DFT results

According to r²SCAN, a (1 0 0)-oriented NbMo surface [P2/m] (6.5 Å slab) has a density of states within about 0.2 eV of the Fermi level of 1.066 states/eV per atom.
At the GGA-PBEsol level, Au on the Ag site in Lu<sub>2</sub>AgTl [Fm-3m] (x_Au = 12.5%) shows a lattice constant a of 7.179 Å, a mean distance from the doped site to its 8 nearest neighbours of 3.068 Å and a change in volume per atom of -0.223 %.
According to r²SCAN, a (1 0 0)-oriented ZrTiGeSi<sub>3</sub> surface [C2] (8.7 Å slab) has a surface energy of 1.51 J/m².
At the GGA-PBEsol level, a (0 1 0)-oriented TiMo surface [Cmmm] (13.8 Å slab) shows a density of states within about 0.2 eV of the Fermi level of 1.127 states/eV per atom.